Compound & Case & Functional & Remark & Result \\
\hline
CHNH adsorbed on Ni(111) & - & rev-vdW-DF2 & - & nearest-neighbour C_ads–Ni_surf distance 1.86 Å; nearest-neighbour N_ads–Ni_surf distance 1.91 Å; internal C-H bond length of the adsorbate 1.10 Å; internal C-N bond length of the adsorbate 1.35 Å; internal N-H bond length of the adsorbate 1.03 Å \\
oxygen vacancy near the a-SiO$_{2}$/a-InGaZnO$_{4}$ interface & distance to interface 1 = 0.3 Å, in a-SiO$_{2}$, nearest neighbors 1 × In, 1 × Si, 1 × Zn & HSE06 & one site in one model & net spin moment, q = 0 0.00 Bohr magnetons; shortest distance between neighboring atoms across the vacancy, Si-Zn, charge state 0 2.48 Å \\
a Si dangling bond (backed by two Ge and one O) with added CH3 near the interface of HfO2/SiO2 on Si0.75Ge0.25(001) strained to Si & 0.4 Å into the Si0.75Ge0.25 from interface 4, the lower (001) face of Si0.75Ge0.25 against SiO2 & HSE06 & one site in one model; the site was built around H, so may be tight; a lower structure may be missing; not checked against measurements & binding energy with respect to a gas-phase CH$_{3}$ radical, positive when bound, with charge q = 0 before and after 3.46 eV; binding energy (positive if bound) relative to a free CH3 radical (Fermi level at the VBM of Si0.75Ge0.25) 3.46 eV; binding energy (positive if bound) relative to a free CH3 radical (Fermi level at mid-gap of Si0.75Ge0.25) 3.46 eV; binding energy (positive if bound) relative to a free CH3 radical (Fermi level at the CBM of Si0.75Ge0.25) 3.24 eV \\
fluorinated wurtzite ZnO(10-10), with 11.9 F per nm² & surface Zn atom (bonded to 2 O and 2 F, and to Cl of the adsorbate; 2.7 Å below the adsorbate-free surface's top heavy atom) beside reacted MoO2Cl2 (split into ClMoO2 (on F, O and Zn) and Cl (on Zn)), adsorption density 0.75 nm⁻² & HSE06 ΔSCF on r²SCAN+rVV10 geometries & its lab check passed, but had no case like this; the surface is metastable, as it has a lower form; its calibration, in a metal, may not carry over; other products may be lower & BE(Zn 2p3/2) relative to E$_{vac}$ of the surface prior to adsorption (single-line experimental calibration) 1028.92 eV \\
isolated Li⁰–Co⁰ atom pair & lowest electronic state found, relative to the separated-atom limit & scalar-relativistic ωB97M-V & not checked against measurements & potential energy of interaction with the atoms 1.3 Å apart 3.466 eV; potential energy of interaction with the atoms 1.4 Å apart 2.206 eV; potential energy of interaction with the atoms 1.5 Å apart 1.260 eV; potential energy of interaction with the atoms 1.6 Å apart 0.531 eV; potential energy of interaction with the atoms 1.8 Å apart -0.446 eV; potential energy of interaction with the atoms 2 Å apart -0.966 eV \\
GaN (gallium nitride) & cobalt replacing gallium, μ$_{tot}$(q = +1) = 5 μB, μ$_{tot}$(q = 0) = 4 μB & HSE06 & such values missed their lab check & relaxation energy in charge state +1, from the equilibrium geometry of charge state 0 0.39 eV; Huang-Rhys parameter for charge state +1, from the relaxed geometry of charge state 0 6.4; ħΩ (charge +1, +1/0 configuration coordinate) 52 meV; relaxation energy in charge state 0, from the equilibrium geometry of charge state +1 0.42 eV; Huang-Rhys parameter for charge state 0, from the relaxed geometry of charge state +1 6.7; ħΩ (charge 0, +1/0 configuration coordinate) 54 meV \\
gaseous GeMe2(iPr) & name: isopropyldimethylgermanium & B2GP-PLYP-D3(BJ)//ωB97X-D3(BJ) & not checked against measurements & vertical ionisation energy (VIE) 7.06 eV; IP_ad 6.14 eV; vertical EA 0.52 eV; adiabatic electron affinity (AEA) 1.26 eV; negative-ion vertical detachment energy 1.76 eV \\
hydrogenated amorphous SiC with 42 atomic percent hydrogen (simulated as Si$_{40}$C$_{44}$H$_{60}$) & reaction Si-C + NH3 → Si-NH2 + H-C of one molecule with one Si-C bond, attack at Si in 4-fold C coordination, breaking a typical 1.9 Å bond to C, which has 2 H and 2 Si nearest neighbors and bond angles of 106°, 108° and 109° with that bond & r²SCAN+rVV10 & the glass is a bond-switching model & ZPE(pre-reaction complex) − ZPE(free molecule) − ZPE(empty glass) 0.10 eV; zero-point energy correction to the transition-state energy relative to the free gas and the empty glass 0.03 eV; change in zero-point energy on reaction (from the free molecule and the empty glass) 0.15 eV \\
the reaction CHCHCHC* → CHCHC* + CH* on Si-terminated TiSi(210) (axes b < c < a) & - & RPBE//rev-vdW-DF2 & - & E$_{a}$ from the adsorbed reactant 1.73 eV \\
electron-induced dipolar dissociation of gaseous B(SiCl$_{3}$)Cl$_{2}$ into BCl$_{2}$⁺ and SiCl$_{3}$⁻ & - & r²SCAN-D4//ωB97X-D3(BJ) & not checked against measurements & thermochemical reaction threshold ΔE(0 K) 8.19 eV \\
shorted FeCAP made of (111)-oriented Pca21 Hf$_{0.5}$Zr$_{0.5}$O$_{2}$ and Ru(0001) electrodes & 6 cation planes thick, ordered alloy, hcp Ru strained to fit the film, abrupt single-domain model, polarization counted from cubic fluorite, with 1/4 O removed for each outermost cation at its top interface, polarized away from the top interface, at the interface that the polarization points away from & r²SCAN+rVV10 & not checked against measurements & interfacial O–Ru contact density (O in the film, Ru in the electrode) 8.8 per nm²; shortest O(film)–Ru(electrode) distance 2.06 Å; mean separation of film O and electrode Ru atoms in contact across the interface 2.20 Å; interfacial Zr–Ru contact density (Zr in the film, Ru in the electrode) 17.7 per nm²; shortest Zr(film)–Ru(electrode) distance 2.86 Å; mean separation of film Zr and electrode Ru atoms in contact across the interface 3.32 Å \\
Sb adatom on a free-standing 1T-PtSe$_{2}$ monolayer with a nearest-neighbour Se divacancy across the layer, one vacancy in the top and one in the bottom face & - & HSE06+rVV10 on r²SCAN+rVV10 geometries & not checked against measurements; leaving the opening costs more & permeation barrier across the sheet, referenced to the landing site 1.83 eV \\
Sc,F-codoped polar orthorhombic HfO$_{2}$ (Pca2₁) with Sc on 6.25% of cation sites and F on 3.12% of anion sites & cell and ions relaxed to zero stress, single Hf$_{30}$Sc$_{2}$O$_{62}$F$_{2}$ SQS cell & r²SCAN & not checked against measurements & lattice constant a 5.245 Å; b-axis lattice constant 5.029 Å; unit-cell parameter c 5.065 Å \\
polar orthorhombic (Pca21) HfO$_{2}$ with Gd on 6.25% of the cation sites and compensating vacancies on 1.56% of the O sites & film orientation (001), +3% biaxial strain, Hf$_{30}$Gd$_{2}$O$_{63}$ simulation cell, one quasi-random structure & r²SCAN+rVV10 & - & calculated density 9.886 g/cm³; effective polar phonon wavenumber 264 1/cm \\
GaMe3 adsorbed on fluorinated monoclinic ZrO2(-111), with 18.0 F per nm² & intact molecule, surface coverage 0.75 nm^-2 & HSE06-D3//r²SCAN+rVV10 & not checked against measurements; the surface is metastable, as it has a lower form; a bond of the surface opens & electronic adsorption energy ΔE$_{ads}$, exothermic negative -0.81 eV \\
(2×1) phase of H-covered Ge(001) & reaction SiH2(g) + H* → SiH3* (insertion in a surface bond) at a surface Ge atom, 2.56 nm² supercell & rev-vdW-DF2//r²SCAN+rVV10 & not checked against measurements; a structure isn't fully relaxed & overall reaction energy, from the separated reactants to the product -2.87 eV \\